tetragonal (P42/nmc) Hf0.5Zr0.5O2 with Sc on 9.38% of the cation sites and V on 9.38% of the cation sites, stress-free, one quasi-random Hf13Zr13Sc3V3O64 cell by LDA (remark: the same calculation in r2SCAN+rVV10 missed its lab check) => energy relative to the polar Pca21 phase -16.9 meV per formula unit
oxidation of the Si–C bond in low-k OSG (modeled as a Si(OH)F2-CH3 cluster) by H2SO5 in water, 3 further explicit waters, etchant at 1 mol/L, its parts already together, multistep oxidation by ωB97M-V/SMD//B3LYP-D4 (remark: this method missed its lab check; probably too high, as this functional overestimates saddles with a long O-O bond) => Gibbs energy of the second transition state relative to the separated reactants (C-O forms, Si-C breaks, O-O breaks and 2 H transfers, 25 °C) 153.9 kJ/mol
Ca and Ti co-doped wurtzite GaN (8.33% and 8.33% of cation sites, respectively), (0001) film at +2% biaxial strain, one quasi-random Ga40Ca4Ti4N48 cell, uniform polarization reversal through the layered hexagonal structure by r2SCAN+rVV10 (remark: not checked against measurements) => switching barrier 358.7 meV per formula unit, energy of the reversed state relative to the start, with the dopants left in place 9.6 meV per formula unit, spontaneous polarization (half the charge switched along c) 119.8 μC/cm²
F diffusion along the coincidence interface of Cu(111) with bcc Ta(110), matched at 14:10 surface cells, rotated by 10.2°, Ta strained by 3.1% and -2.7% by PBEsol (remark: the same calculation in r2SCAN missed its lab check; an idealized interface) => activation energy including any defect formation (along [-101]) 1.39 eV, activation energy including any defect formation (along [1-21]) 1.39 eV, activation energy in the easiest direction minus the bulk's 0.18 eV, activation energy in the easiest direction minus the bulk's, plus the segregation energy -1.50 eV
HfSiO4 (space group I41/amd), La on Hf's site next to interstitial H, in its lowest form at each charge by HSE06 (remark: not checked against measurements) => relaxation volume (charge +2, Fermi level at the valence band top) 20.2 Å³, relaxation volume (charge +2, Fermi level at the conduction band bottom) 28.1 Å³
amorphous In-Ga-Zn-O (In:Ga:Zn = 1:4:1), O atom (neighbours Ga at 1.90 Å (which has 4 O), Ga at 1.91 Å (5 O), In at 2.18 Å (5 O)), defect-free, quenched sample 5, 1 eV broadening, energy scale calibrated to ZnO's measured peak by r2SCAN with a full core hole (remark: not checked against measurements; a learned potential made the glass) => peak cross-section of the O K-edge absorption (1st of 3 peaks) 1.32 Mb, peak cross-section of the O K-edge absorption (2nd of 3 peaks) 0.83 Mb, peak cross-section of the O K-edge absorption (3rd of 3 peaks) 0.59 Mb
reaction iPr-amd* → CH3CH(CH2)NC(CH3)NCH(CH3)CH3* + H* on Ni/Si-terminated NiSi(010) (axes b < a < c), iPr-amd: N,N'-diisopropylacetamidinate by harmonic transition-state theory on optB88-vdW//rev-vdW-DF2 (remark: the same calculation in rev-vdW-DF2 missed its lab check on barriers) => log10 of the forward rate constant in s⁻¹ (200 °C) 2.1, log10 of the forward rate constant in s⁻¹ (300 °C) 3.8, log10 of the forward rate constant in s⁻¹ (400 °C) 5.1, log10 of the backward rate constant in s⁻¹ (300 °C, per site at unit coverages) -0.3
the reaction SiHCl3* → SiHCl2* + Cl* on Ni-terminated δ-Ni2Si(100) (axes b < a < c) precovered with 2.9 PF3 per nm², 1.05 nm² cell by harmonic transition-state theory on RPBE//rev-vdW-DF2 (remark: the layer rearranges into a higher form than its reference, and a lower one may exist) => log10 of the backward rate constant in s⁻¹ (300 °C, per site at unit coverages) 3.0, log10 of the reaction probability per collision from the gas (300 °C, if the layer doesn't block it) -10.7
amorphous In-Ga-Zn-O (In:Ga:Zn = 5:1:6), O atom (neighbours Ga at 1.85 Å (which has 4 O), Zn at 1.97 Å (4 O), Zn at 2.10 Å (4 O), In at 2.24 Å (6 O); 3.59 Å from the defect) at an O vacancy (charge 0; the missing O was bonded to 2 In and 2 Zn; nearest metals In at 1.8 Å, In at 1.9 Å, Zn at 2.0 Å, Zn at 2.6 Å and Ga at 3.7 Å) by r2SCAN (remark: not checked against measurements; a learned potential made the glass; with the core hole its sign may differ) => initial-state O 1s binding-energy shift (relative to its element's mean in the defect-free film) 0.59 eV, initial-state O 1s binding-energy shift (relative to the same atom without the defect) 0.58 eV
α-cristobalite SiO2(101) with 4.9 single silanols per nm², surface O atom (bonded to Si, and to Sb of the adsorbate; 0.4 Å below the adsorbate-free surface's top heavy atom) beside the adsorbed product of the step O-SbCl2* + Sb(SiMe3)3 → O-SbCl(Sb(SiMe3)2)* + SiMe3Cl (earlier: SbCl3 binds at O-H and loses Cl as HCl), coverage 0.61 per nm² by r2SCAN ΔSCF on r2SCAN+rVV10 geometries (remark: its lab check passed, but had no case like this; the product may have lower forms) => initial-state part of the O 1s shift (relative to the substrate's own line) -0.33 eV
hydroxylated (-111) face of monoclinic-phase ZrO2 bearing 4.5 bridging OH groups per square nanometer, surface O atom (bonded to Zr, and to Zr of the adsorbate; accepting an H bond from O; 0.5 Å above the adsorbate-free surface's top heavy atom) beside the adsorbed product of the step O-H* + O-Zr(C5H5)(NMe2)2* → (O)2Zr(C5H5)(NMe2)* + HNMe2 (earlier: ZrCp(NMe2)3 binds at O-H and loses NMe2 as HNMe2), coverage 0.75 per nm² by HSE06 ΔSCF on r2SCAN+rVV10 geometries (remark: its lab check passed, but had no case like this; the product may have lower forms) => core-level O 1s binding energy (from the vacuum level of the adsorbate-free surface, calibrated to one measured line) 533.64 eV, core-level O 1s binding-energy shift (relative to the substrate's own line) -0.99 eV
amorphous In-Zn oxide (In:Zn = 1:5), O atom (bonded to 2 In and 2 Zn at 1.93 to 2.30 Å), defect-free, quenched sample 6 by r2SCAN (remark: such values missed their lab check; a learned potential made the glass) => quadrupole coupling C_Q of ¹⁷O -2.49 MHz, field-gradient asymmetry η 0.85
corundum (Al2O3), Zr substituting for Al adjacent to Cl substituting for O (Zr(Al)–Cl(O)), charge +1, spin 1/2, about C1 symmetry, nucleus: Cl with 3 Al at 2.13 to 2.27 Å and 1 Zr at 2.39 Å, part of the defect, 2.39 Å from the atom with the most spin by HSE06 (remark: the isotropic part lacks core polarization; in a test radical the isotropic part was over 25% off the all-electron value) => isotropic ³⁵Cl hyperfine coupling a -1.48 MHz, axial ³⁵Cl hyperfine coupling b (A∥ = a + 2b) 1.20 MHz
gas-phase ligand exchange NiCl2 + Si(CH3)3(N(CH3)2) → Ni(N(CH3)2)Cl + SiCl(CH3)3 by ωB97X-D3(BJ) => Ni-Cl distance (reacting bond in the first reactant) 2.07 Å, Ni-Cl Mayer bond order (reacting bond in the first reactant) 1.15, Hirshfeld charge on the Ni in the first reactant 0.41 e, Si-N distance (reacting bond in the second reactant) 1.74 Å, Si-N Mayer bond order (reacting bond in the second reactant) 1.07, Hirshfeld charge on the Si in the second reactant 0.41 e
amorphous oxide of In and Ga in the atomic ratio 3:1, O atom (neighbours In at 2.05 Å (which has 4 O), In at 2.14 Å (6 O), In at 2.22 Å (6 O), In at 2.51 Å (6 O)), defect-free, quenched sample 7, 1 eV broadening, energy scale calibrated to ZnO's measured peak by r2SCAN with a full core hole (remark: not checked against measurements; a learned potential made the glass) => peak cross-section of the O K-edge absorption (1st of 3 peaks) 1.01 Mb, peak cross-section of the O K-edge absorption (2nd of 3 peaks) 0.87 Mb, peak cross-section of the O K-edge absorption (3rd of 3 peaks) 0.49 Mb
AlH2F + SiH4 → AlH3 + SiH3F (gas-phase ligand exchange) by ωB97M-V//ωB97X-D3(BJ) => Eckart tunneling factor at the highest transition state (100 °C) 1, Eckart tunneling factor at the highest transition state (200 °C) 1, Eckart tunneling factor at the highest transition state (300 °C) 1, Eckart tunneling factor at the highest transition state (400 °C) 1
C-type Y2O3, vacancy-mediated S diffusion on the O sublattice, path: the lowest for long-range travel, charge +2 by PBEsol (remark: not checked against measurements) => migration barrier 2.66 eV
GaN(10-10) surface without adsorbates, reaction NH3(g) → NH2* + H* (dissociative adsorption; NH2 goes to the B atom and H to the N atom) at two bonded surface atoms (bare B and bare N), 1.32 nm² cell by rev-vdW-DF2//r2SCAN+rVV10 (remark: r2SCAN+rVV10 missed its lab check on barriers; a higher saddle may lie on the way) => transition-state energy (relative to the separated reactants) 0.08 eV, reverse barrier 1.21 eV
β-ZrF4(100) bearing one additional ZrF4 unit, ligand transfer F* + Si(CH3)4 → CH3* + SiF(CH3)3, which hands CH3 to the added Zr atom (originally bonded to 6 F), 1.54 nm² cell by r2SCAN+rVV10 => length of the new C-Zr bond in the product 2.18 Å
BN (space group F-43m, #216), Si substituting for B adjacent to Be substituting for B (Si(B)–Be(B)), charge 0, Cs symmetry, atom: the defect's Be, with 4 N as neighbours by HSE06 at r2SCAN's lattice => single-atom (Einstein) wavenumber (stiffest axis, with all other atoms held) 891 cm-1
the reaction Al(CH3)3* → Al(CH3)2* + CH3* on Rh(211) precovered with 1.7 hfac per nm², 1.78 nm² cell, hfac: hexafluoroacetylacetonate by RPBE//rev-vdW-DF2 (remark: the layer has a lower arrangement that the search missed; the layer rearranges into a higher form than its reference, and a lower one may exist; the search may have missed a lower arrangement of the layer) => energy of the transition state relative to the gas-phase reactant 0.90 eV
Al,Ta-codoped polar orthorhombic ZrO2 (Pca2₁) with 6.25% Al and 6.25% Ta on the cation sites, (001) film at -2% biaxial strain, one quasi-random Zr28Al2Ta2O64 cell, uniform polarization reversal with oxygen crossing the cation planes, through Pbcm by r2SCAN+rVV10 (remark: not checked against measurements) => switching barrier 108.8 meV per formula unit, energy of the reversed state relative to the start, with the dopants left in place 0.9 meV per formula unit, spontaneous polarization (half the charge switched along c) 69.8 μC/cm²
freestanding (010) film of orthorhombic TiO2 (brookite, space group Pbca) with a thickness of 6 cation layers, indexed on a 9.2 × 5.4 × 5.1 Å cell, with 2 H2O taken up on each face per 47 Å² cell by one-shot HSE06 on r2SCAN+rVV10 orbitals and geometries (remark: not checked against measurements; sensitive to the arrangement of H; one-shot gaps come out too wide in this compound; the k-mesh can miss a band edge) => electron affinity (mean of both faces) 3.36 eV, calculated band gap (counting any surface states) 4.6 eV
Ge(111) capped by a monolayer of F, one on each topmost Ge, etch step (*Ge)3GeF + H2O(g) → (*Ge)3Ge(OH) + HF(g) (H2O replacing F), 1.25 nm² cell by HSE06-D3(BJ)//r2SCAN+rVV10 (remark: not checked against measurements) => adsorption energy before reaction (negative if bound) -0.45 eV, reaction energy (from the separated reactants to the separated products) 0.09 eV, reaction energy (from the separated reactants to the adsorbed products, before desorption) -0.25 eV, desorption energy of the gaseous product 0.35 eV
B out-diffusion at the Al/Co-terminated CoAl(110) surface, 1.5 B atoms/nm², from its most stable site up to 2.15 Å deep to that on the surface by r2SCAN+rVV10 on rescaled rev-vdW-DF2 geometries (remark: not checked against measurements; the slab may have a lower magnetic state; run without spin, though it may be magnetic; a host atom moved far off its site) => overall barrier (without zero-point energy) 1.21 eV
oxygen vacancy near the a-ZrO2/a-SiO2 interface, 5.7 Å into the amorphous ZrO2 from interface 2, at a site bonded to 3 Zr by TASK (remark: one site in one model; shallow levels aren't counted; a lower structure may be missing) => stable charge with the Fermi level at the VBM of amorphous ZrO2 2 e, stable charge with the Fermi level at the CBM of amorphous ZrO2 -2 e
formation of GeH3SiHCl2 from SiH2Cl2 and GeH2 via gas-phase insertion by PBE0-D3(BJ)//ωB97X-D3(BJ) (remark: the same calculation in ωB97M-V missed its lab check on activation energies; a lower saddle may exist) => activation enthalpy at 298 K (from separated reactants, singlet path) -36.4 kJ/mol
clean (100)-oriented TiN surface, Zn atom (bonded to 2 C, and to N of the surface) of intact adsorbed ZnMe2, coverage 0.86 per nm² by RPBE ΔSCF on r2SCAN+rVV10 geometries (remark: its lab check passed, but had no case like this; its calibration, in a metal, may not carry over) => core-level Zn 2p3/2 binding energy (from the Fermi level, calibrated to one measured line) 1022.02 eV
Si2Cl6* → 2 SiCl3* on Si-terminated Mo3Si(110) with 17.7 nm⁻² of preadsorbed Mo, 1.35 nm² cell by optB88-vdW//rev-vdW-DF2 (remark: the same calculation in rev-vdW-DF2 missed its lab check on clean surfaces' barriers; only an estimate, as no saddle converged; a reactant or product has no intact minimum) => energy of the transition state relative to the gas-phase reactant -1.54 eV
gaseous AlF2I, name: difluoroiodoaluminium by binary-encounter-Bethe (BEB) theory on G0W0 levels//ωB97X-D3(BJ) (remark: not checked against measurements) => total electron-impact ionization cross section at 100 eV 9.11 Å², total electron-impact ionization cross section at 200 eV 7.33 Å², total electron-impact ionization cross section at 500 eV 4.40 Å², total electron-impact ionization cross section at 1000 eV 2.70 Å²
O vacancy near the interface of HfO2/SiO2 on Si(001) (model 2), 3.7 Å into the amorphous HfO2 from interface 3, the second interface of SiO2 with HfO2, at a site bonded to 3 Hf by HISS (remark: one site in one model; a lower structure may be missing; the same calculation in HSE06 missed its lab check) => effective correlation energy U (charge +1) -0.02 eV
short-circuited RuAl/PbTiO3/RuAl (001) heterostructure with Ru-terminated RuAl and with PbTiO3 in the tetragonal P4mm phase, 16 cation planes thick, ending in TiO2 below and PbO above, CsCl-type RuAl strained to fit the film, abrupt single-domain model, polarized away from the top interface, at the interface that the polarization points away from by r2SCAN+rVV10 (remark: not checked against measurements; the electrode is strained by up to 8.0%) => distance from the film's outermost cations to the electrode's first plane 2.54 Å, buckling of the electrode's first plane 0.40 Å, Bader charge of the nearer half of the electrode 1.67 e/nm², mean Bader charge of the film's outermost O -1.08 e, greatest height of the film's O beyond its outermost cations 0.47 Å